First-principles data

[transition-state theory on ωB97M-V//PBE0-D3(BJ)] gas-phase reaction GeMe3(OiPr) → GeHMe3 + Me2CO (remark: not checked against measurements): log10(k∞/s⁻¹) at 200 °C = -15.0, log10(k∞/s⁻¹) at 300 °C = -10.1, log10(k∞/s⁻¹) at 400 °C = -6.7
[PBEsol (partly with r²SCAN force constants) + T-matrix and Boltzmann transport] 4H-SiC, La substitutional on C, 4H polytype, hexagonal C site, charge state -1, La relaxed off-center, free-carrier scattering neglected, defect concentration 1×10²⁰ cm⁻³, RTA at 300 K (remark: the same calculation in r2SCAN missed its lab check on dopants that give free carriers; the defect's scattering is probably a little low; from a small supercell, whose images affect the defect strongly): frequency at which the cumulative κL reaches 50% of its total = 2.3 THz, phonon MFP Λ at κ_cum/κL = 50% = 440 nm
[optB88-vdW//rev-vdW-DF2] reaction Mo((CH3)3CN)N* → MoN* + (CH3)3CN* on Mo/N-terminated β-Mo2N(001) (remark: the same calculation in rev-vdW-DF2 missed its lab check; the program warned about an electronic state): activation energy (Ea) relative to the adsorbed reactant state = 0.94 eV
[r²SCAN+rVV10] perovskite-type SrSnO3, fully relaxed, space group Pnma (remark: not checked against measurements): effective CN of Sn atoms = 6, maximum Sn displacement from the ideal position = 0.00 Å, maximum O displacement from the ideal position = 0.40 Å
[HSE06-D3(BJ)//r²SCAN+rVV10] (2×1)-reconstructed Ge(001) with one substitutional P opposite the first atom in the same dimer and H coverage outside the active site, reaction Cl* + H* → HCl(g) (recombinative desorption) at neighbouring atoms of two dimers in one row (Ge-Cl and Ge-H), P without H, 2.56 nm² supercell (remark: r2SCAN+rVV10 missed its lab check on barriers; no saddle was found): activation energy Ea = 2.24 eV
[RPBE on rescaled rev-vdW-DF2 geometries] B in place of one Co atom in the top plane of the ferromagnetic Co(0001) surface (remark: the same calculation in rev-vdW-DF2 missed its lab check on pure metals): energy to replace one cobalt atom with boron, referred to gaseous BH3 less 3/2 H2 and to ferromagnetic solid cobalt = -0.30 eV, E_segr from a like site at 4.0 Å depth to this site (negative if exothermic) = -0.56 eV
[PBEsol ΔSCF on r²SCAN+rVV10 geometries] clean (110) surface of RuAl, Al atom (bonded to 2 C and Cl, and to 2 Ru and Al of the surface) of intact adsorbed AlMe2Cl, θ = 1.00 nm⁻² (remark: its lab check passed, but had no case like this; its calibration, in a metal, may not carry over; at best metastable, as a reacted form is lower): Al 2p3/2 XPS peak position on a Fermi-referenced binding-energy scale calibrated with one measured line = 72.89 eV
[B2GP-PLYP-D3(BJ)//ωB97X-D3(BJ)] gas-phase dissociative electron attachment e⁻ + InMe2(NH3) → InMe2⁻ + NH3 (remark: not checked against measurements): thermodynamic threshold energy at 0 K = -0.75 eV